First-principles data

InGa$_7$Sb$_8$ (#216), Ni$_{Ga}$
functional: the study of a defect (r²SCAN+rVV10, against HSE06's band edges)
energy of formation of the defect with the Fermi energy at the gap centre, in the growth limit that favours it: 1.30 eV
E$_{form}$ (lowest-energy defect site, midgap E$_F$, growth conditions favouring the defect): 1.30 eV

(103) alpha-ThSi$_2$ surface
functional: DFT-r2SCAN
workfunction: 3.95 eV

ZrCu$_2$Si$_2$ (#139)
functional: DFT-r2SCAN
shear modulus of elasticity: 77 GPa
elastic modulus: 198 GPa

HfTiO$_4$ (#2), neutral Vac$_{Ti}$, in the titanium-rich limit
functional: DFT-r2SCAN
energy of formation: 13.97 eV